Q: What does HSE06 give for oxygen vacancy near the a-La2O3/a-SiO2 interface (3.1 Å into the amorphous La2O3 from interface 1) (remark: one site in one model; one charge is only metastable; the glass itself may hold the carrier; this method missed its lab check)?
A: The (-1/-2) charge transition level above the VBM of amorphous La2O3 is 4.78 eV.